DFT results

Crystal, Symmetry, Case, Theory, Remark, Result
near-interface Si dangling bond with three O back-bonds at SiO2/Si(001), -, "3.1 Å into the amorphous SiO2 from interface 1, E_F at the VBM of Si, vs. H2 molecules", HISS, one site in one model; not checked against measurements, "E^f (q = +1), H-passivated site as reference 1.66 eV; E^f (q = 0), H-passivated site as reference 2.09 eV; E^f (q = -1), H-passivated site as reference 3.98 eV"
"initially bare Pt(110), after adsorbing 4.6 Cl per nm²", -, 0.87 nm² cell, rev-vdW-DF2//r2SCAN+rVV10, its electronic state is in doubt; r2SCAN+rVV10 missed its lab check on level shifts; r2SCAN+rVV10's magnetism here may be an artefact, Φ 5.82 eV; work function shift with respect to the unmodified surface 0.25 eV
NH2/β-Si3N4(0001) adsorption system with site densities of 6.0 per nm² for OH and 6.0 per nm² for NH, -, "molecular adsorption, coverage 0.67 nm⁻²", rev-vdW-DF2//r2SCAN+rVV10, "not checked against measurements; the surface is metastable, as it has a lower form", E_ad (negative values indicate attraction to the surface) -0.56 eV
pristine (100) facet of Cu, -, "ordered monolayer of the thiol C2H6S (R-SH → RS* + ½ H2, R = ethyl), molecular coverage 3.94 nm⁻², 1 per periodic cell", rev-vdW-DF2, this kind of calculation missed its lab check; without the metal adatoms that real thiolates bind; such changes were mostly too negative, work function shift relative to the uncoated surface -1.80 eV
Cu at an Ta site in a-Ta2N, -, unweighted average over sites, RPBE on r2SCAN geometries, not checked against measurements; a learned potential made the glass, substitutional energy with respect to bulk copper and bulk tantalum 1.45 eV
Mo, Im-3m, "randomly placed interstitial C atoms, 12.0 per 100 lattice sites", r2SCAN on PBEsol geometries, -, approximate percentage of the projected density of states at E_F on Mo atoms 99 %; approximate percentage of the projected density of states at E_F on C atoms 1 %
S substituting for Ni at the coincidence interface of Pnma NiSi(010) with two sheets of graphene, -, "substituting for Ni 0.8 Å from the interface plane, one solute atom per 1.13 nm², matched at 4:21 surface cells, rotated by 12.6°, graphene strained by 2.4% and 1%", r2SCAN+rVV10, "not checked against measurements; an idealized interface, with no sites tried inside the graphene; the solute relaxes over 1 Å off that site", "solute binding energy relative to a substitutional site in bulk NiSi, negative if bound -4.48 eV"
"lone W atom on unsupported monolayer 1H-MoS2 with one S vacancy on the upper face, under 6% in-plane biaxial tension", -, -, RPBE on r2SCAN+rVV10 geometries, the same calculation in r2SCAN+rVV10 missed its lab check, "maximum binding energy over all sites, relative to the free atom (positive = bound) 5.72 eV; transition-state energy for penetration relative to the free atom -4.47 eV; relative energy of the deepest site (zero: adatom on pristine sheet) -0.87 eV; energy relative to an adatom on the pristine sheet at the transition state for passing through 0.38 eV"
InGaZnO4, P2/m, "Zn on the Ga site (Zn_Ga), ordered cation sublattice, most stable configuration taken separately for each charge state", HSE, not checked against measurements, "relaxation volume of the defect with charge +1, electron chemical potential at the VBM 7.1 Å3; trace of the relaxation volume tensor for q = +1, E_F at the CBM 10.8 Å3"
"He–F pair (neutral atoms, isolated)", -, "lowest-energy state found, with respect to the isolated atoms", scalar-relativistic MP2, not checked against measurements, interaction potential at an internuclear distance of 2 Å 0.070 eV; interaction potential at an internuclear distance of 2.2 Å 0.023 eV
the gas-phase reaction Hf(NH2)(OMe)3 → Hf(NH2)(OMe)2 + OMe, -, -, a collision-limit estimate on ωB97M-V//PBE0-D3(BJ), not checked against measurements, upper bound on log10(k∞/s⁻¹) at 200 °C -34.6; upper bound on log10(k∞/s⁻¹) at 300 °C -25.2; upper bound on log10(k∞/s⁻¹) at 400 °C -18.6
Ru(0001) with adsorbed CH3CH(CH3)CH(CH3)CH3, -, -, rev-vdW-DF2, -, maximum C-C bond length within the adsorbate 1.54 Å; r(C–H) within the adsorbate 1.14 Å
Si, Fd-3m, "cleavage along a (111) plane doped with N at Si sites, 1.95 N atoms/nm² (1 per 4 primitive surface cells), charge-neutral supercell, cleaved between atomic layers 2.36 Å apart", PBEsol on rescaled r2SCAN geometries, "not checked against measurements; may be of another magnetic state; may depend on the slab's thickness; less certain, as the guest may lift the face's reconstruction", "change in relaxed work of separation per N atom (bulk-to-surface segregation energy, negative if embrittling) -1.28 eV; relative change in relaxed W_sep vs. the pure crystal -14.1 %; relaxed work of separation W_sep (both surfaces combined) 2.44 J m-2"
single Zn atom on freestanding pristine monolayer 1H-MoTe2, -, -, r2SCAN+rVV10, this method missed its lab check, "maximum binding energy over all sites, relative to the free atom (positive = bound) 0.21 eV; transition-state energy for penetration relative to the free atom 1.62 eV; formation energy at the most stable site, referenced to bulk Zn 1.48 eV; E_f of the penetration transition state (μ_Zn = bulk Zn) 3.31 eV"
electron-attachment-induced dissociation of gaseous PH into P⁻ and a neutral hydrogen atom, -, -, ωB97M-V//ωB97X-D3(BJ), not checked against measurements, thermochemical onset at 0 K 2.32 eV
LaPd2Ga, Pnma, "r2SCAN-relaxed structure, c < b < a", PBEsol + Boltzmann transport with a constant mean free path, the same calculation in r2SCAN missed its lab check; a component's sign depends on the scattering that is assumed, "ordinary R_H (B ∥ a, B → 0, 295 K) 3.00 ×10⁻¹⁰ m³/C; ordinary R_H (B ∥ b, B → 0, 295 K) -2.63 ×10⁻¹⁰ m³/C; weak-field ordinary Hall constant at 295 K for a c-axis field (positive if hole-like) 0.433 ×10⁻¹⁰ m³/C; ordinary Hall coefficient R_0 in the weak-field limit at 295 K, averaged over directions (negative for electron-like carriers) 0.268 ×10⁻¹⁰ m³/C"